Computed values

Formula & Space group & Case & Method & Remark & Result & experiment \\
\hline
TiMg2Sc2 & I4/mmm & - & DFT (r2SCAN) & - & B_0 53 GPa & - \\
TcCu2Br6 & R-3 & - & DFT (r2SCAN) & - & density ρ 4.87 g/cm³; decomposition energy (negative if stable) 2 meV atom⁻¹; cohesive energy 2.95 eV atom⁻¹ & - \\
cristobalite-type BPO4 & - & - & r2SCAN+rVV10 & - & density ρ 2.86 g/cm³; decomposition energy (negative if stable) -179 meV atom⁻¹; cohesive energy 6.03 eV atom⁻¹ & density 2.81 g/cm³ \\
SnLa2Se & I41/amd & temperature: 300, mass of: La, mass: 300.0 & Boltzmann equation in r2SCAN, with La's mass set to 300 & without scattering by electrons; metallic, and in good metals electrons carry most of the heat; the lattice part leaves out scattering by electrons, so may be too high & b-direction κ_ph at 300 K from the Peierls–Boltzmann equation at the r²SCAN level, with one element assigned a different atomic mass 5.70 W/mK; r²SCAN Boltzmann transport lattice thermal conductivity κ_lat along c at 300 K with an artificial mass for one element 4.95 W/mK & - \\
Bi8Te7 & P-3m1 & - & symmetry alone (an inversion centre) & - & average band spin splitting at the Fermi energy calculated with r2SCAN 0.000 meV & - \\
Al10Re2Th & Cmcm & - & DFT (r2SCAN) & - & density ρ 6.66 g/cm³; decomposition energy (negative if stable) -20 meV atom⁻¹; cohesive energy 4.76 eV atom⁻¹; total DOS at the Fermi energy 0.49 per eV per atom & - \\
Ti2Ge & I4/mcm & - & DFT (r2SCAN) & - & B_0 139 GPa & - \\
Zn2SiS4 & I-4 & bands: hse06, direction: fastest, kelvin: 300, field: 100, length: 50 & ensemble Monte Carlo (on r2SCAN's valleys corrected by HSE06) & - & electron drift mobility in the field direction from Monte Carlo simulation 240 cm²/Vs & - \\
Mg4CsP3 & P4/mmm & (001) surface & DFT (r2SCAN) & - & surface energy 0.27 J/m² & - \\
NbNaKOF5 & P4/nmm & - & r2SCAN with independent particles and HSE06's gap, at long wavelengths & - & static birefringence Δn (IPA) 0.128; static refractive index in the independent-particle approximation 1.48 & - \\
GaNbCo2 & F-43m & - & DFT (r2SCAN) & - & modulus of rigidity (G) 39 GPa; Young's modulus 108 GPa & - \\
VTi2ZnN2 & P63/mmc & - & DFT (r2SCAN) & - & maximum atomic magnetic moment μ_max 1.25 μ_B; μ_0M_s 0.00 T; absolute value of the spin polarization at E_F 0.00 %; lowest energy among non-FM spin configurations, referenced to FM -83 meV per magnetic atom & - \\
Bi2OF4 & C2/c & (110) surface & r2SCAN+rVV10 & - & surface energy 0.48 J/m² & - \\
AlFe4Si3 & P4/mmm & - & DFT (r2SCAN) & - & formation enthalpy -0.29 eV atom⁻¹ & - \\
BiGa2Sb & I-42d & - & DFT (PBEsol) & - & magnetization M 0.00 μ_B/atom & - \\
pyrite CuS2 & - & - & DFT (r2SCAN) & - & density ρ 4.38 g/cm³; decomposition energy (negative if stable) 10 meV atom⁻¹; cohesive energy 3.45 eV atom⁻¹; total DOS at the Fermi energy 0.48 per eV per atom & density 4.24 g/cm³ (pyrite type) \\
ReAgO4 & I41/a & - & G₀W₀@r2SCAN (with r2SCAN's spin-orbit coupling added) & - & calculated direct QP gap (G₀W₀+SOC) 3.92 eV; calculated difference between the direct and fundamental band gaps (G0W0+SOC) 0.15 eV & - \\
Ir2YB2 & Fddd & - & DFT (r2SCAN) & - & B_0 210 GPa & - \\
Bi3O2S3 & I4/mmm & - & BSE on r2SCAN & - & linear dichroism in S K-edge XAS 0.36 Mb; BSE core-exciton binding energy of the first S K-edge peak -1.0 eV & - \\
Rh2SrAs2 & I4/mmm & (103) surface & DFT (r2SCAN) & - & surface energy 0.69 J/m² & - \\
ZrCu2Se3 & C2/m & - & phonons at Γ and the response to a field (r2SCAN+rVV10) & - & low-frequency dielectric constant used as input to AMSET 15.8; effective polar phonon energy 26 meV & - \\
PtCu2Y2Sr2BaO10 & C2/m & - & r2SCAN+U & - & calculated VBM–CBM gap 1.84 eV & - \\
La4O4Se3 & Amm2 & - & r2SCAN+rVV10 & - & magnetization M 0.00 μ_B/atom & - \\
Fe3Al8 & C2/c & - & r2SCAN+DMFT at 600 K with a fixed double counting, paramagnetic, with an assumed rate for phonons & with mostly assumed scattering & DMFT resistivity at 600 K 126 μΩ cm; thermopower S (DMFT, PM phase, 600 K) 8 μV/K & - \\
In11S16 & P-4m2 & - & DFT (r2SCAN) & - & B_0 53 GPa & - \\
chalcopyrite AlCuTe2 & - & - & strained cells' levels (r2SCAN, without spin-orbit coupling) & - & hole deformation potential 1.2 eV & - \\
ZrSc3O & C2/m & - & DFT (r2SCAN) & - & density ρ 4.26 g/cm³; decomposition energy (negative if stable) 66 meV atom⁻¹; cohesive energy 5.35 eV atom⁻¹; total DOS at the Fermi energy 0.82 per eV per atom & - \\
BaRa2O3 & P-3m1 & - & hybrid DFT (HSE06) & - & calculated minimum vertical gap between the valence and conduction bands 3.18 eV & - \\
V2Ga4O9 & C2/m & temperature: 300 & r2SCAN+U & without scattering by spins & lattice thermal conductivity along the most conductive direction at 300 K (BTE, r2SCAN+U) 18.71 W/mK; κ_l,avg (300 K, isotopically pure, BTE, r²SCAN+U) 14.57 W/mK; lattice thermal conductivity along the a axis at 300 K from the Boltzmann transport equation with r2SCAN+U 11.98 W/mK; b-axis lattice thermal conductivity κ_l at T = 300 K from Boltzmann transport theory at the r²SCAN+U level 18.71 W/mK; phonon thermal conductivity in the c direction at 300 K from the BTE with r2SCAN+U force constants 12.71 W/mK & - \\
La3Sc5O12 & Ia-3d & - & HSE06+D3 & - & electronic dielectric constant 3.86; frequency of the lowest-lying optic mode at the zone centre 82 cm^-1; maximum zone-center phonon frequency with LO-TO splitting 743 cm^-1 & - \\
CoLiSbO4 & Imma & - & r2SCAN+U+rVV10 & - & formation enthalpy -1.73 eV atom⁻¹ & - \\
AgNa3S2 & R-3c & temperature: 300 & DFT (r2SCAN) & - & lattice thermal conductivity κ_L in the c direction at 300 K from the phonon BTE with the r2SCAN functional 2.76 W/mK; r2SCAN gain in phonon thermal conductivity at 300 K with all elements monoisotopic 0.2 % & - \\